| Formula | System | Functional | Remark | Result |
|---|---|---|---|---|
| hydroxylated rutile SnO2(110), with 4.7 terminal OH and 4.7 bridging OH per nm² | reaction O-[C3H9Si]* + MoCl5 → O-MoCl4* + [C3H9Si]Cl at a full inhibitor layer of (dimethylamino)trimethylsilane (bound by SiMe3(NMe2) + H* → SiC3H9* + C2H7N; 2.3 per nm²), surface cell area 1.29 nm², p = 10 Pa | transition-state theory on rev-vdW-DF2//r2SCAN+rVV10 | not checked against measurements; from a constrained structure, not a true saddle; sensitive to the slab's thickness; the final products' energy is unknown; with estimated vibrations | log10 of the net rate per site in s⁻¹ at 250 °C, ignoring competing reactions -29.7; log10 of the net rate per site in s⁻¹ at 400 °C, ignoring competing reactions -23.2; log10 of the net rate per site in s⁻¹ at 550 °C, ignoring competing reactions -19.0 |
| bare amorphous HfO2 | reaction Ru(tmm)(CO)3 → Ru(tmm)(CO)2* + CO (Ru(tmm)(CO)3 = tricarbonyl(trimethylenemethane)ruthenium) at a full inhibitor layer of aniline (bound by aniline → C6H6N* + H*; 1.7 per nm²), less one molecule per cell,, 1.19 nm² cell, gas at 10 Pa | transition-state theory on optB88-vdW//r2SCAN+rVV10 | not checked against measurements; one patch of a glass that a learned potential made; the reference layer relaxed to a lower form; with estimated vibrations | log10 of the net rate per site in s⁻¹ at 150 °C, ignoring competing reactions -4.7; log10 of the net rate per site in s⁻¹ at 250 °C, ignoring competing reactions -3.9; log10 of the net rate per site in s⁻¹ at 350 °C, ignoring competing reactions -3.4 |